Computed values

Calculations on scission of surface-bound CCHCHC(O)CHC into surface-bound CHCHC and CCHCO on Rh(111) with RPBE//rev-vdW-DF2 yield an energy barrier for the surface reaction from the adsorbed initial state of 0.66 eV.

Calculations on the reaction Ru(tmm)(CO)3* → Ru(CH2C(CH)CH2)(CO)3* + H* on Ru(0001) precovered with 10.1 O per nm² (1.59 nm² cell, tmm: trimethylenemethane) with r2SCAN+rVV10//rev-vdW-DF2 (remark: the same calculation in rev-vdW-DF2 missed its lab check on clean surfaces' barriers) yield an energy barrier for the surface reaction from the adsorbed initial state of 0.95 eV, a TS energy vs. gas-phase reactant of -1.08 eV and a transition-state energy relative to that on the clean surface, both referenced to the gas phase of 2.53 eV.

Calculations on the reaction SiI2N(CH3)2* → SiIN(CH3)2* + I* on Si-terminated TiSi(210) (axes b < c < a) with RPBE//rev-vdW-DF2 yield an energy barrier for the surface reaction from the adsorbed initial state of 0.09 eV.

Calculations on the reaction dmap* → CH3N(CH2)CH2CH(CH3)O* + H* on Ni-terminated δ-Ni2Si(100) (axes b < a < c) (dmap: 1-dimethylamino-2-propoxide) with optB88-vdW//rev-vdW-DF2 (remark: the same calculation in rev-vdW-DF2 missed its lab check) yield an energy barrier for the surface reaction from the adsorbed initial state of 1.12 eV.

Calculations on bond scission in adsorbed SiH2Cl yielding SiH2* + Cl* on the Si/Ti-terminated (131) plane of the C54 polymorph of TiSi2 (Miller indices for a < b < c) with RPBE//rev-vdW-DF2 yield an energy barrier for the surface reaction from the adsorbed initial state of 0.25 eV.

With RPBE//rev-vdW-DF2, we obtain for the dissociation of adsorbed SiHI2 into adsorbed SiHI and I on Mo/Si-terminated tetragonal MoSi2(110) an energy barrier for the surface reaction from the adsorbed initial state of 0.23 eV.

With RPBE//rev-vdW-DF2, we obtain for the reaction CH3NCH(O)O* → CH3N* + HCOO* on Cu(111) an energy barrier for the surface reaction from the adsorbed initial state of 0.31 eV.

Calculations on the reaction CH3Cl* → CH3* + Cl* on Si-terminated PtSi(011) (axes b < a < c) with r2SCAN+rVV10//rev-vdW-DF2 (remark: the same calculation in rev-vdW-DF2 missed its lab check) yield an energy barrier for the surface reaction from the adsorbed initial state of 0.42 eV and a TS energy vs. gas-phase reactant of 0.00 eV.

With rev-vdW-DF2, we obtain for SiF2* → SiF* + F* on Mo(321) (remark: this method missed its lab check) an energy barrier for the surface reaction from the adsorbed initial state of 0.17 eV and a TS energy vs. gas-phase reactant of -2.79 eV.

Calculations on dissociation of adsorbed SiH2I into SiHI* and H* on Si-terminated Mo3Si(110) with optB88-vdW//rev-vdW-DF2 (remark: the same calculation in rev-vdW-DF2 missed its lab check) yield an energy barrier for the surface reaction from the adsorbed initial state of 0.36 eV.

Calculations on the reaction Ta((CH3)3CNH)(NH)* → Ta((CH3)3CNH)N* + H* on N-terminated ε-TaN(10-11) with rev-vdW-DF2 (remark: this method missed its lab check) yield an energy barrier for the surface reaction from the adsorbed initial state of 0.73 eV.

Calculations on the reaction Sc(Me-amd)2* → Sc(Me-amd)* + Me-amd* on Al/Sc-terminated Al3Sc(111) (Me-amd: N,N'-dimethylacetamidinate) with r2SCAN+rVV10//rev-vdW-DF2 (remark: the same calculation in rev-vdW-DF2 missed its lab check) yield an energy barrier for the surface reaction from the adsorbed initial state of 1.12 eV.

Calculations on the dissociation of Mo(NH3)Cl* into MoCl* and NH3* on Mo/N-terminated β-Mo2N(001) with r2SCAN+rVV10//rev-vdW-DF2 (remark: the same calculation in rev-vdW-DF2 missed its lab check) yield an energy barrier for the surface reaction from the adsorbed initial state of 0.87 eV.

Calculations on the reaction SiH2Cl* → SiHCl* + H* on Si-terminated NiSi2(111) with r2SCAN+rVV10//rev-vdW-DF2 (remark: the same calculation in rev-vdW-DF2 missed its lab check) yield an energy barrier for the surface reaction from the adsorbed initial state of 0.78 eV.

With optB88-vdW//rev-vdW-DF2, we obtain for CH3C(C)(CH2)NH2(ads) → CH3C(CH2)NH2(ads) + C(ads) on Co(0001) (remark: the same calculation in rev-vdW-DF2 missed its lab check) an energy barrier for the surface reaction from the adsorbed initial state of 0.62 eV.

With optB88-vdW//rev-vdW-DF2, we obtain for the reaction SiF2(CH3)2* → SiF2CH3* + CH3* on W(110) (remark: the same calculation in rev-vdW-DF2 missed its lab check; the saddle is mainly another motion than the bond's breaking) an energy barrier for the surface reaction from the adsorbed initial state of 0.79 eV and a TS energy vs. gas-phase reactant of 0.26 eV.

With rev-vdW-DF2, we obtain for the reaction Al(CH3)3Cl* → Al(CH3)3* + Cl* on Al/Rh-terminated RhAl(110) (remark: this method missed its lab check; a pose with a barely broken bond is lower) an energy barrier for the surface reaction from the adsorbed initial state of 0.15 eV.

With r2SCAN+rVV10//rev-vdW-DF2, we obtain for the breakup of surface-bound SiH4 into an adsorbed SiH3 fragment and one hydrogen adatom on the scandium/silicon-terminated (010) face of ScSi (c the shortest axis, b the longest) (remark: the same calculation in rev-vdW-DF2 missed its lab check) an energy barrier for the surface reaction from the adsorbed initial state of 0.33 eV and a TS energy vs. gas-phase reactant of -0.84 eV.

With RPBE//rev-vdW-DF2, we obtain for scission of SiF2CH3* into SiFCH3* and F* on Si-terminated MnP-type RhSi(011) (cell axes ordered b < a < c) (remark: the saddle has no imaginary mode on a rigid slab) an energy barrier for the surface reaction from the adsorbed initial state of 0.06 eV.

With optB88-vdW//rev-vdW-DF2, we obtain for the reaction Al(EtCp)Cl2* → AlCl2* + (EtCp)* on Al/Ni-terminated NiAl(110) (remark: the same calculation in rev-vdW-DF2 missed its lab check; the saddle has no imaginary mode on a rigid slab) an energy barrier for the surface reaction from the adsorbed initial state of 0.51 eV and a TS energy vs. gas-phase reactant of -1.34 eV.

Calculations on SiCl3N(C(CH3)(NCH3))(CH3)* → Me-amd* + SiCl3* on Si-terminated IrSi(011) (b < a < c) (Me-amd: N,N'-dimethylacetamidinate) with rev-vdW-DF2 (remark: this method missed its lab check; a lower, chelated state may have been missed; only an estimate, as no saddle converged) yield an energy barrier for the surface reaction from the adsorbed initial state of 0.64 eV.

With RPBE//rev-vdW-DF2, we obtain for the reaction SiH3OC(CH3)(CHC(CH3)(O))* → acac* + SiH3* on Ni(111) (acac: acetylacetonate) (remark: a lower, chelated state may have been missed; the path may rise further; it probably has a faster way to split; only an estimate, as no saddle converged; the reactant is unbound in this method, so this means little) an energy barrier for the surface reaction from the adsorbed initial state of 0.60 eV.

Calculations on the reaction C2H6* → C2H5* + H* on Si-terminated ZrSi2(021) (axes c < a < b) with RPBE//rev-vdW-DF2 (remark: the barrier may be too low, as DFT didn't follow the whole path; the reactant is unbound in this method, so this means little) yield an energy barrier for the surface reaction from the adsorbed initial state of 1.54 eV.

Calculations on the reaction Al(N(CH3)2)* → Al* + N(CH3)2* on Al-terminated θ-CuAl2(001) with r2SCAN+rVV10//rev-vdW-DF2 (remark: the same calculation in rev-vdW-DF2 missed its lab check) yield an energy barrier for the surface reaction from the adsorbed initial state of 0.73 eV.

With r2SCAN+rVV10//rev-vdW-DF2, we obtain for the reaction cyclo[C(CH2CH3)(SiH2)CHCHCHCH]* → (EtCp)* + SiH2* on Ni/Si-terminated NiSi(010) (axes b < a < c) (remark: the same calculation in rev-vdW-DF2 missed its lab check) an energy barrier for the surface reaction from the adsorbed initial state of 0.80 eV.

Calculations on the reaction Ir(acac)(CO)2* → Ir(CO)2* + acac* on Ir(111) precovered with 2.5 acac per nm² (1.61 nm² cell, acac: acetylacetonate) with RPBE//rev-vdW-DF2 (remark: DFT didn't follow the whole path; the reactant is unbound in this method, so this means little) yield an energy barrier for the surface reaction from the adsorbed initial state of 2.19 eV.

Calculations on the decomposition of adsorbed CH2NH2 to adsorbed CHNH2 and adsorbed H on silicon-terminated HfSi(210) (indexed with b < c < a) with RPBE//rev-vdW-DF2 yield an energy barrier for the surface reaction from the adsorbed initial state of 0.88 eV.

With r2SCAN+rVV10//rev-vdW-DF2, we obtain for dissociation of adsorbed SiH3I into SiH2I* and H* on Si-terminated TaSi2(10-12) (remark: the same calculation in rev-vdW-DF2 missed its lab check; it probably has a faster way to split; the saddle is mainly another motion than the bond's breaking) an energy barrier for the surface reaction from the adsorbed initial state of 0.10 eV and a TS energy vs. gas-phase reactant of -0.33 eV.

Calculations on the reaction NO* → N* + O* on Co/Si-terminated CoSi2(110) with optB88-vdW//rev-vdW-DF2 (remark: the same calculation in rev-vdW-DF2 missed its lab check) yield an energy barrier for the surface reaction from the adsorbed initial state of 0.07 eV.

Calculations on the reaction cyclo[C(CHCH2)CHCHCHCH]* → cyclo[C(CCH2)CHCHCHCH]* + H* on Ru/Si-terminated CsCl-type RuSi(110) with rev-vdW-DF2 (remark: this method missed its lab check; the barrier may be too low, as DFT didn't follow the whole path) yield an energy barrier for the surface reaction from the adsorbed initial state of 1.26 eV.

With rev-vdW-DF2, we obtain for the dissociation of adsorbed AlH2 into adsorbed AlH and H on the Al/Ir-terminated IrAl(110) surface (remark: this method missed its lab check; a bond is so stretched that an adsorbate may be little more than its pieces) an energy barrier for the surface reaction from the adsorbed initial state of 0.16 eV.

Calculations on dissociation of adsorbed SiBrI3 into SiI3* and Br* on Si-terminated t-WSi2(112) (tetragonal) with optB88-vdW//rev-vdW-DF2 (remark: the same calculation in rev-vdW-DF2 missed its lab check; an adsorbate has partly split; the barrier may be far too high, as the path may not begin at the reactant's lowest pose; the saddle is mainly another motion than the bond's breaking; further bonds break past the saddle) yield an energy barrier for the surface reaction from the adsorbed initial state of 0.89 eV.